First-principles data

r²SCAN+D3(BJ) predicts that monoclinic VMo3S7Se (Cm) (-3% uniaxial strain along [001], other dimensions held) has a mean distance to the nearest neighbour of 2.368 Å, a shortest distance from Se to its first shell of neighbours of 2.497 Å and a longest distance from Se to its first shell of neighbours of 2.512 Å. DFT (PBEsol) predicts that tetragonal AuPbTeF (P4/nmm) (on the lattice of AgPbTeF) has a mean distance to the nearest neighbour of 2.723 Å and a mean distance from the Au site to its 8 nearest neighbours of 2.930 Å. DFT (PBEsol) predicts that cubic LaHg2Cd (Fm-3m) (on the lattice of LaHg2Tl) has a mean distance to the nearest neighbour of 3.216 Å and a mean distance from the Cd site to its 8 nearest neighbours of 3.216 Å. DFT (PBEsol) predicts that monoclinic VFe2Pt2 (C2/m) (+2% uniaxial strain along [010], other dimensions held) (remark: doubtful) has a mean distance to the nearest neighbour of 2.623 Å, a shortest distance from Fe to its first shell of neighbours of 2.623 Å and a longest distance from Fe to its first shell of neighbours of 2.721 Å. DFT (r2SCAN) gives Hf2FeSi (Amm2) a mean distance to the nearest neighbour of 2.553 Å, a lattice constant a of 3.811 Å, a lattice constant b of 3.519 Å, a lattice constant c of 9.878 Å and a shortest distance from Fe to another atom of 2.439 Å. DFT (r2SCAN) predicts that monoclinic La4IrRh3Au2 (Cm) (+2.25% uniaxial strain along [100], other dimensions held) has a mean distance to the nearest neighbour of 2.797 Å, a shortest distance from La to its first shell of neighbours of 2.901 Å and a longest distance from La to its first shell of neighbours of 3.524 Å. DFT (r2SCAN) predicts that monoclinic Hf2TiPd4P4 (Pm) (on the lattice of Hf2TiPd4As4) has a mean distance to the nearest neighbour of 2.511 Å and a mean distance from the P site to its first shell of neighbours of 2.639 Å. DFT (PBEsol) predicts that Fe3Pt2 (P-3m1) (on the lattice of Fe3Ni2) has a mean distance to the nearest neighbour of 2.287 Å and a mean distance from the Pt site to its 11 nearest neighbours of 2.474 Å. DFT (PBEsol) predicts that tetragonal PrSeCl (P4/nmm) (on the lattice of PrTeCl) has a mean distance to the nearest neighbour of 3.051 Å and a mean distance from the Se site to its 13 nearest neighbours of 3.541 Å. DFT (r2SCAN) predicts that monoclinic La2Au2CuPt3 (Cm) (+2.4% biaxial strain in the (001) plane, other dimensions held) has a mean distance to the nearest neighbour of 2.731 Å, a shortest distance from Pt to its first shell of neighbours of 2.522 Å and a longest distance from Pt to its first shell of neighbours of 3.253 Å. hybrid DFT (HSE06) predicts that BaRuO3 (P21/m) (on the lattice of SrRuO3) has a mean distance to the nearest neighbour of 2.019 Å and a mean distance from the Ba site to its 8 nearest neighbours of 2.600 Å. DFT (PBEsol) predicts that Ag2C3S3 (P-1) (on the lattice of Cu2C3S3) has a mean distance to the nearest neighbour of 1.764 Å and a mean distance from the Ag site to its first shell of neighbours of 2.400 Å. DFT (r2SCAN) gives tetragonal ScAu4As2 (P42/mnm) (on the lattice of ScCu4As2) a mean distance to the nearest neighbour of 2.456 Å and a mean distance from the Au site to its 9 nearest neighbours of 2.601 Å. DFT (PBEsol) predicts that CoPt2Cu2 (P-3m1) (+2.4% uniaxial strain along [0001], other dimensions held) has a mean distance to the nearest neighbour of 2.600 Å, a shortest distance from Pt to its first shell of neighbours of 2.636 Å and a longest distance from Pt to its first shell of neighbours of 2.710 Å. DFT (r2SCAN) predicts that monoclinic HfZrMo4O16 (Pm) (+1.6% biaxial strain in the (001) plane, other dimensions held) has a mean distance to the nearest neighbour of 1.787 Å, a shortest distance from Mo to its first shell of neighbours of 1.693 Å and a longest distance from Mo to its first shell of neighbours of 1.814 Å. DFT (r2SCAN) gives CuGaOTe (P4/nmm) (on the lattice of CuAlOTe) a mean distance to the nearest neighbour of 2.287 Å and a mean distance from the Ga site to its 4 nearest neighbours of 2.006 Å. r²SCAN+rVV10 predicts that trigonal H2Ca2O3 (P-3m1) (+1.6% uniaxial strain along [11-20], other dimensions held) has a mean distance to the nearest neighbour of 1.565 Å, a shortest distance from Ca to its first shell of neighbours of 2.336 Å and a longest distance from Ca to its first shell of neighbours of 2.452 Å. DFT (PBEsol) predicts that monoclinic Ru5Ge2Si3 (P2/m) (on the lattice of Co5Ge2Si3) has a mean distance to the nearest neighbour of 2.404 Å and a mean distance from the Ru site to its first shell of neighbours of 2.566 Å. r²SCAN+rVV10 gives orthorhombic Ta2NbWSe8 (Pmm2) (+4.5% biaxial strain in the (010) plane, other dimensions held) a mean distance to the nearest neighbour of 2.606 Å, a shortest distance from Ta to its first shell of neighbours of 2.596 Å and a longest distance from Ta to its first shell of neighbours of 2.653 Å. DFT (r2SCAN) gives orthorhombic HfZrNi8As4 (Cmmm) (+2% biaxial strain in the (100) plane, other dimensions held) a mean distance to the nearest neighbour of 2.423 Å, a shortest distance from Ni to its first shell of neighbours of 2.354 Å and a longest distance from Ni to its first shell of neighbours of 2.639 Å. DFT (r2SCAN) predicts that tetragonal HgIrLi2 (I4/mmm) (remark: doubtful) has a mean distance to the nearest neighbour of 2.726 Å and a lattice constant c of 7.544 Å. DFT (r2SCAN) gives cubic ZrNb3N4 (Pm-3m) (on the lattice of ZrSc3N4) a mean distance to the nearest neighbour of 2.263 Å and a mean distance from the Nb site to its 6 nearest neighbours of 2.263 Å. hybrid DFT (HSE06) gives KRhSe2 (R-3m) (+2% uniaxial strain along [0001], other dimensions held) a mean distance to the nearest neighbour of 2.715 Å, a shortest distance from Se to its first shell of neighbours of 2.523 Å and a longest distance from Se to its first shell of neighbours of 2.523 Å. hybrid DFT (HSE06) predicts that rhombohedral LuCr2AlO6 (R3) (on the lattice of ScCr2AlO6) has a mean distance to the nearest neighbour of 1.928 Å and a mean distance from the Lu site to its 6 nearest neighbours of 2.201 Å.